{"formula": "monoclinic La4AsPS2", "sg": "P2/m", "xc": "r2SCAN+rVV10", "cell volume per atom [Å3/atom]": 26.9}